Computed values

Within r2SCAN+rVV10, Al2GeSb2 (P-42m) is found to have a V/N of 28 Å3/atom. LaIrGe (P4/nmm) was studied in r2SCAN+rVV10, where its magnetic moment per atom equals 0.0 μB/atom. Within DFT (r2SCAN), Cu₃Ni (Cmmm, #65) (remark: the magnetic order is undecided) is found to have a maximum local moment m_max of 0.40 μ_B, a saturation magnetic polarisation J_s of 0.09 T, a magnitude of the spin polarisation of the Fermi-level density of states of 21 % and a magnetic energy difference ΔE = E_other − E_FM (lowest-energy other order) of 0.0 meV per magnetic atom. Co7Pt (Fm-3m) was studied in DFT (r2SCAN), where its rigidity modulus equals 100 GPa and its E-modulus equals 260 GPa. ZnSr₂I₆ (P1̄, #2) was studied in DFT (r2SCAN), where its heat of formation equals -1.5 eV atom⁻¹. Within PBEsol+DMFT at 600 K with a fixed double counting, TaNb4Ni4P4 (I4/m) is found to have a magnetic-ion share of the DMFT DOS at the gap edge where that share is smaller (0 if gapless or if a wide band sets the gap) of 0.00 %. AlInSrO₄ (R3̄, #148) was studied in DFT (r2SCAN), where its V/N equals 15 Å3/atom. Nb₂Sr₃CS₄ (P2/c, #13) was studied in DFT (r2SCAN), where its magnetic moment per atom equals 0.0 μB/atom. Within vdW-DF3-opt2, GeSbTe (P-3m1) is found to have a crystal density of 6.13 g/cm3 and a DOS at E_F of 0.111 per eV per atom. the chalcopyrite beryllium silicon nitride (102) surface (I4̄2d, #122) was studied in DFT (r2SCAN), where its surface energy σ equals 2.9 J m⁻². AuTiP (C2/m, #12) was studied in r2SCAN+rVV10, where its V/N equals 16 Å3/atom. Within DFT (r2SCAN), the W₇Ti (111) surface (P4/mmm, #123) is found to have a workfunction of 4.2 eV.